Computed values

PET-OMAD-S (machine-learned potential) run on CuAu-ordered CuGaSe2 finished: bulk modulus B = 67 GPa [observed: CuGaSe2 (chalcopyrite, I-42d): bulk modulus = 71 GPa]
GGA-PBEsol run on YZr3N4 (Pm-3m) finished: bulk modulus B = 244 GPa
MACE-MPA-0 (machine-learned potential) run on BaPb3O4 (I4mm, no. 107) (remark: doubtful: the cell is unstable against strain in DFT) finished: bulk modulus B = 29 GPa
HSE06 run on Zr2AuAg (Cmmm, no. 65) (remark: doubtful: it relaxed to a cell whose proportions differ from the given one's by over 8%) finished: bulk modulus B = 121 GPa